DFT results

Compound  Space group  System  Functional  Density of states within about 0.2 eV of the Fermi level [states/eV per atom]  Energy relative to the unstrained cell [meV/atom]  Uniaxial stress, positive in tension [GPa]
TiSi  Cmmm  -3% uniaxial strain along [001], other dimensions held  DFT (LDA)  0.523  12.74  -9.332